DFT results

Calculations on trigonal Al1 B1 Ga1 P3 (space group P3m1) with PET-MAD-S 1.6 (machine-learned potential) yield a heat of formation of -0.34 eV atom⁻¹.

With r²SCAN-L, we obtain for tetragonal Br1 K3 O4 (space group I4/mmm) a heat of formation of -1.09 eV atom⁻¹.

Calculations on rhombohedral As3 B1 In6 P4 (space group R3m) with r2SCAN meta-GGA yield a heat of formation of -0.19 eV atom⁻¹.

With DFT-LDA, we obtain for trigonal Re1 S3 Se1 W1 (space group P3m1) a heat of formation of -0.66 eV atom⁻¹.